DFT results

| Crystal | Space group | Method | Result |
|---|---|---|---|
| ordered Al0.5Ga0.5Te0.25Se0.25S0.5 | Cm, #8 | rev-vdW-DF2 | mh* (harmonic average over directions) 0.422 m_0; median optical excitation energy 4.648 eV; mixing energy relative to Ga4TeSeS2 and Al4TeSeS2 in the Cm structure -13.15 meV/atom |
| ordered Mg0.4Cd0.6S0.8Te0.2 | R3m, #160 | r²SCAN+rVV10 | mh* (harmonic average over directions) 0.477 m_0 |